- trigonal CaCdSeS in P3m1: strained cells' stresses (r2SCAN+rVV10) P-wave modulus (AMSET input) 57 GPa
- tetragonal Zn2PI in I-42d: strained cells' stresses (r2SCAN) P-wave modulus (AMSET input) 72 GPa
- tetragonal Cu2MgGeSe4 in I-42m: strained cells' stresses (r2SCAN) P-wave modulus (AMSET input) 97 GPa
- tetragonal Ag2BeSiTe4 in I-42m: strained cells' stresses (r2SCAN) P-wave modulus (AMSET input) 74 GPa
- orthorhombic Ca2BiO2(AsO4) in Cmc2_1: strained cells' stresses (r2SCAN) P-wave modulus (AMSET input) 114 GPa
- rock-salt BaTe in Fm-3m: strained cells' stresses (r2SCAN+rVV10) P-wave modulus (AMSET input) 57 GPa
- tetragonal Ag2CdSiTe4 in I-42m, temperature: 300, bands: hse06, carriers: holes, doping: 19: strained cells' stresses (r2SCAN+rVV10) P-wave modulus (AMSET input) 66 GPa
- orthorhombic BaTeS3 in Pnma: strained cells' stresses (r2SCAN+rVV10) P-wave modulus (AMSET input) 54 GPa